Calculated properties

compound, symmetry, system, theory, energy relative to the unstrained cell [meV/atom], shear stress [GPa]
orthorhombic NbRh, Pmma, +1.5% shear strain between [010] and [100], PET-MAD-S 1.6 (machine-learned potential), 0.526, 0.680